substitutional Si at the Al site of the Σ5 (210)[001] symmetric tilt grain boundary in CsCl-type NiAl, one solute atom per 0.73 nm² by r2SCAN meta-GGA (remark: not checked against measurements) -> lowest segregation energy, referenced to a substitutional site in bulk NiAl (negative values favour segregation) -0.28 eV